Ba1 F8 Sn2 V1 (No. 2)
functional: r²SCAN+U
modulus of elasticity in shear: 20.1 GPa
Young's modulus E: 50.4 GPa
Poisson coefficient: 0.25
theoretical density: 4.89 g/cm3
B: 30.3 GPa
universal anisotropy index A^U: 1.6

Mg3NpZr2N6 (C2/m)
functional: DFT-r2SCAN
ΔE_f: -1.47 eV per atom

Mg2AgAu2 (P4/mbm)
functional: DFT-r2SCAN
cell volume per atom: 18.4 Å³/atom

Ca3Ag2In (Cmmm)
functional: DFT-r2SCAN
real part of the dielectric constant at a wavelength of 633 nm: -7.5
ε″(633 nm): 6.5

Ti6NiTe2 (P-62m)
functional: DFT-r2SCAN
width of the hyperbolic region: 0.01 eV
mean imaginary part of the interband dielectric function from 800 to 2500 nm: 42

Rh4 Sb3 Sr2 Zr1 (No. 115)
functional: DFT-r2SCAN
ΔE_f: -0.84 eV per atom

Na4SrAs2 (R-3m)
functional: r²SCAN+rVV10
cell volume per atom: 25.0 Å³/atom

Ni2 Pt1 Zn3 Zr3 (No. 189)
functional: DFT-r2SCAN
stiffness matrix element C11: 226 GPa
stiffness matrix element C12: 108 GPa
stiffness matrix element C13: 129 GPa
stiffness matrix element C33: 163 GPa
stiffness matrix element C44: 66.0 GPa

C26H34O8 (P1)
functional: r²SCAN+rVV10
cell volume per atom: 8.3 Å³/atom

Ag1 Ni1 S4 Sn1 (No. 74)
functional: DFT-r2SCAN
D(E_F) with spin-orbit interaction: 0.26 per eV per atom

ordered K1.5Na0.5WO4 (No. 15)
functional: DFT-r2SCAN
m_e* at 11° from a: 2.2 m₀
b-axis electron effective mass: 2.6 m₀
electron effective mass at 11° from c*: 4.7 m₀

Na3GdBr3Cl3 (R3)
functional: r²SCAN+rVV10
Cl 3p-band center vs. VBM (occupied states): -1.78 eV